First-principles data

According to RPBE//r2SCAN+rVV10, the reaction Hf(tfac)* + 3 Cl* → Hf vacancy + HfCl3(tfac)(g) (tfac = trifluoroacetylacetonate) at a top Hf atom (originally bonded to 4 O and 3 Cl) on Cl-covered monoclinic HfO₂(1̄11), 9.2 Cl atoms/nm² (1.31 nm² surface cell) (remark: not checked against measurements; includes the strain of a crowded layer; may include a rearrangement of the surface) has a ΔE_des of the etch product of -0.55 eV.
At the r2SCAN with HSE06 band edges + a polaron self-interaction correction level, tantalum-site zinc in ferroelectric lithium tantalate in R3c (remark: the host's gap is unsure; the carriers probably lie mostly on the host's atoms) shows an E(2−/3−) - E_VBM of 1.68 eV and an E_CBM - E(2−/3−) of 3.76 eV.
According to ωB97M-V//ωB97X-D3(BJ), gas-phase elimination of atomic oxygen from TaOF₂⁺ yielding TaF₂⁺ (remark: not checked against measurements) has a ΔE_diss(0 K) of 6.92 eV.
According to r2SCAN, Al diffusion along the symmetrical [11̄0] tilt boundary (Σ = 3, (111) boundary plane) in face-centred cubic Cu (remark: this method missed its lab check) has a migration energy of the substitutional aluminum–copper vacancy complex along [11̄0] of 0.78 eV and a migration energy of the substitutional aluminum–copper vacancy complex along [112̄] of 0.78 eV.
At the r2SCAN+rVV10 level, a free-standing (011) slab of polar orthorhombic (Pca21) ZrO₂ with 8 cation layers (polarized along c, with F⁻ adsorbates on the positive surface and fluorine substituted for oxygen on the negative, each at a coverage of 2 per 38 Å²) (remark: not checked against measurements; it may have no barrier to the lower form; only metastable) shows an effective coordination number in cation layer 1, counted from the positively polarized surface of 5.5, an effective coordination number in cation layer 2, counted from the positively polarized surface of 6.7, an effective coordination number in cation layer 3, counted from the positively polarized surface of 6.6, an effective coordination number in cation layer 4, counted from the positively polarized surface of 6.9, an effective coordination number in cation layer 5, counted from the positively polarized surface of 6.9 and an effective coordination number in cation layer 6, counted from the positively polarized surface of 6.7.
At the r2SCAN+rVV10 level, a short-circuited metal-ferroelectric-metal capacitor of P4mm PbTiO₃(001) with SrO-terminated SrRuO₃(001) as the metal (t_FE = 21 cation layers, TiO₂-terminated, cubic perovskite SrRuO₃ strained to the FE lattice, sharp interfaces, single domain) (remark: this method missed its lab check; sensitive to spin; carriers spilled into the film in r2SCAN+rVV10, so barriers and fields reflect a pinned band edge, not the interface; includes any change in the interface's bonding) shows an electron barrier with polarization pointing away from the electrode minus that with it pointing toward the electrode of 1.77 eV, an n-type Schottky barrier shift for P away from the electrode relative to P toward it, rescaled to a thick ferroelectric layer of 3.21 eV and an effective electrode screening length (λ_eff) of 0.155 Å.
According to r2SCAN+rVV10, a hexagonal wurtzite Ga₀.₆₇Sc₀.₃₃N(0001) slab between the Ta-terminated (111) surfaces of two TaN electrodes shorted together (monodomain film with 8 cation planes, chemically ordered with the minority cation in zigzag chains, lattice mismatch taken up by straining the rocksalt TaN) (remark: not checked against measurements; the electrode is strained by up to 6.5%; an interface reacted) has a normal component of the zero-field polarization for the geometry of the film's central layers, measured from the centrosymmetric layered hexagonal structure of 112.2 μC cm⁻², a D-field in the middle of the film of 110.0 μC cm⁻² and a strain normal to the interface at the film's mid-thickness, taking bulk with the same in-plane lattice as zero of 0.3 %.
At the scalar-relativistic LDA level, a neutral Ne atom interacting with a neutral Si atom in vacuum (most stable electronic state found, E = 0 for the dissociated atoms) (remark: not checked against measurements) shows a pair interaction energy at an interatomic distance of 0.8 Å of 84.48 eV, a pair interaction energy at an interatomic distance of 0.9 Å of 49.21 eV, a pair interaction energy at an interatomic distance of 1 Å of 29.19 eV, a pair interaction energy at an interatomic distance of 1.1 Å of 17.69 eV, a pair interaction energy at an interatomic distance of 1.2 Å of 10.96 eV and a pair interaction energy at an interatomic distance of 1.3 Å of 6.945 eV.